DFT results

Ag2BeSiTe4 [I-42m] was studied in r2SCAN, where its density equals 5.61 g/cm³, its energy above competing phases equals 61 meV/atom and its cohesive energy equals 3.05 eV/atom. a (100)-oriented Bi₂Ba₅O₂ surface [Cc] was studied in r²SCAN+rVV10 (remark: may be polar), where its surface energy equals 0.47 J/m².